Within RPBE//r2SCAN+rVV10, the reaction Si2H6(g) → SiH3* + SiH3* (dissociative adsorption) at the two atoms of one dimer (bare Si and bare Si) on otherwise Cl-terminated Si(001)-(2×1) (surface cell area 2.36 nm²) (remark: r2SCAN+rVV10 missed its lab check on barriers) is found to have an Ea (relative to the adsorbed state) of 0.82 eV, a transition state energy with respect to the isolated reactants of 0.86 eV, a reverse activation energy of 2.40 eV and an overall barrier height, largest energy difference between any state and a later, higher one of 0.86 eV.
The reaction O-Sn(NMe2)3* + O3 → O-Sn(NMe2)2(NMeCH2-OOOH)* (oxidant's insertion; following O-H* + Sn(NMe2)4 → O-Sn(NMe2)3* + HNMe2; the grafted Sn is bonded to one O of the surface) on α-cristobalite SiO2(101) with 4.9 single silanols per nm² (1.63 nm² cell) was studied in HSE06-D3(BJ)//r2SCAN+rVV10 (remark: not checked against measurements; a higher saddle may lie on the way; a lower path may exist; an electron probably moves on adsorption; one determinant describes ozone poorly; the surface has already gained unpaired spins), where its Ea (relative to the adsorbed state) equals 0.54 eV and its overall barrier height, largest energy difference between any state and a later, higher one equals 0.54 eV.